Simulation summary

PBEsol on r2SCAN+rVV10 geometries gives rutile-type TiO2 with 1 La on the Ti sublattice and 1 F on the O sublattice per 8-formula-unit cell (lowest arrangement found, stress-free, space group P1, the ideal rutile cell's axes a ≤ b) (remark: not checked against measurements; the rutile cell is partly reconstructed) a mean Born effective charge Z*_aa of O of -2.61 e, an average O Born charge Z* parallel to b of -2.60 e, a mean O Born charge Z* parallel to the c axis of -3.12 e, a mean Born effective charge Z*_aa of F of -1.32 e, an average F Born charge Z* parallel to b of -1.25 e and a mean F Born charge Z* parallel to the c axis of -2.23 e.
PBEsol on r2SCAN+rVV10 geometries predicts that an anatase TiO2 supercell of 16 formula units with 1 Ti replaced by Ga and 1 H added interstitially (lowest arrangement found, stress-free, space group P1, the ideal anatase cell's axes a ≤ b) (remark: not checked against measurements) has a mean Born effective charge Z*_aa of O of -3.18 e, an average O Born charge Z* parallel to b of -3.10 e, a mean O Born charge Z* parallel to the c axis of -2.74 e, a mean Born effective charge Z*_aa of H of 0.66 e, an average H Born charge Z* parallel to b of 0.56 e and a mean H Born charge Z* parallel to the c axis of 0.46 e.
PBEsol on r2SCAN+rVV10 geometries predicts that an anatase cell of 16 TiO2 units with 1 of its titanium atoms replaced by hafnium (stress-free, space group P-4m2, the ideal anatase cell's axes a ≤ b) (remark: not checked against measurements) has a mean Born effective charge Z*_aa of O of -3.23 e, an average O Born charge Z* parallel to b of -3.23 e and a mean O Born charge Z* parallel to the c axis of -2.83 e.
PBEsol on r2SCAN+rVV10 geometries predicts that perovskite-structured SrTiO3 ((110) film clamped to the lattice of CaRuO3, space group Imm2, pseudocubic axes a ≤ b) (remark: not checked against measurements) has a mean Born effective charge Z*_aa of O of -3.25 e, an average O Born charge Z* parallel to b of -3.25 e and a mean O Born charge Z* parallel to the c axis of -3.30 e.